Simulation summary

TiS in P-6m2, (10-10) surface, ending in S over Ti; r2SCAN; work function 5.03 eV
monoclinic HfO2, La_i diffusion, charge state +3; HSE06 (remark: In r2SCAN a form with the displaced host atom further from the guest, or the host further rearranged, lies up to 0.1 eV below the lowest compact form); E_mig along [1 1 0] 2.12 eV